[HSE06 hybrid DFT] monoclinic Eu₃Sn₂Se₂Te₃ (C2/m), constrained to the Cd₃Sn₂Se₂Te₃ lattice: maximum spin magnetic moment on a single atom = 6.914 μ_B
[HSE03] orthorhombic TiVO₄ (Pmc2₁), biaxial ε_∥ = +0.75%, (001) plane: maximum spin magnetic moment on a single atom = 1.042 μ_B
[PBEsol+DMFT] trigonal Ni₂Ag₂In₅Bi (P3m1): maximum long-time d-shell magnetic moment in the paramagnetic phase = 0.080 μ_B, max. d-shell μ_inst = 0.961 μ_B, quasiparticle mass enhancement 1/Z = 1.140
[DFT (PBEsol)] ZnSiO3 (Pnma): directional harmonic mean hole mass ⟨1/m_h*⟩⁻¹ = 1.977 m_e, G_Hill = 147.0 GPa, Young's modulus (Voigt–Reuss–Hill average) = 371.6 GPa, median ħω of optical transitions = 11.39 eV, Poisson's ratio ν_H in the Hill approximation = 0.264
[BLYP] tetragonal RuFe₂ZnC (P4/mmm), pressure: 15 GPa: mean atomic volume = 11.4 A^3/atom
[rVV10] V3HfSSe7 (Cm): density of states within about 0.4 eV of the Fermi energy = 0.606 states/eV per atom, degree of spin polarisation around E_F = 64.78 %, maximum spin magnetic moment on a single atom = 1.222 μ_B
[N12] trigonal SrCaMgH₆ (P3m1): ε_s = 24.9
[r2SCAN meta-GGA] NiPdZn10 (Imm2), +2.25% uniaxial strain along [010], other dimensions held: theoretical band-gap energy = 0.00 eV
[r2SCAN meta-GGA] tetragonal CoCuSn (I4mm), pressure: 8 GPa: lattice parameter a = 3.199 Å, length of lattice vector c = 7.954 Å, mass density = 9.839 g/cm³, average nearest-neighbor distance = 2.576 Å, mean distance d_avg of the 14 nearest atoms from the Sn site = 2.798 Å
[HSE06 hybrid DFT] monoclinic SrCaIrGaO₆ (Cm), uniaxially strained by +2% along [001], zero transverse strain: net magnetization = 0.20 μB/atom
[DFT (PBEsol)] monoclinic BaPdSe₂O₆ (C2/c): mean atomic volume = 16.9 A^3/atom
[HISS] rhombohedral CuFe₂IO₆ (R3), constrained to the CuNi₂IO₆ lattice: theoretical band-gap energy = 1.68 eV
[r2SCAN meta-GGA] BaLa2CaS5 (I4/mcm): E_form = -2.35 eV/atom
[DFT (PBEsol)] tetragonal Ru₂Co₂Ag (I4mm), constrained to the Ru₂Co₂Cu lattice: theoretical band-gap energy = 0.00 eV
[DFT (PBEsol)] tetragonal TiPd₂ (I4/mmm), pressure: 5 GPa: density of states within about 0.2 eV of the Fermi energy = 0.681 states/eV per atom, Fermi-surface average of v_F = 3.349 10⁵ m/s
[DFT-LDA] tetragonal SrMg₂P₂ (I4/mmm) (remark: doubtful: it includes the strain energy of another functional's geometry): E_form = -0.88 eV/atom